Calculated properties

| Crystal | Symmetry | Functional | ΔH_f [eV per atom] |
|---|---|---|---|
| orthorhombic silver aluminate | - | r2SCAN+rVV10 | -2.12 |
| potassium orthostannate | P-1 | r²SCAN | -1.68 |
| Dy3Ni19B10 | C2/m | r²SCAN | -0.45 |
| MnCu5Be2 | I4/mmm | r²SCAN | -0.06 |
| gold dioxide | P4_2/mnm | r²SCAN | 0.11 |
| YMoC | C2/m | r²SCAN | -0.23 |
| distrontium cerate | Pbam | r2SCAN+U | -3.40 |
| niobium oxide diiodide | C2 | r2SCAN+rVV10 | -1.47 |
| Ti5SiSb2 | I4/mcm | r²SCAN | -0.70 |
| PrCo2As2 | I4/mmm | r²SCAN | -0.74 |
| NbPSe | Immm | r²SCAN | -0.83 |
| La3SnC | Pm-3m | r2SCAN+rVV10 | -0.63 |